Simulation summary

At the revM06 level, Ge1 Mg2 Si1 Sr2 [#26] (remark: doubtful: it includes the strain energy of another functional's geometry) shows a ΔE<sub>mix</sub> vs. Pnma SrMgSi and Pnma SrMgGe of 0.068 meV atom⁻¹.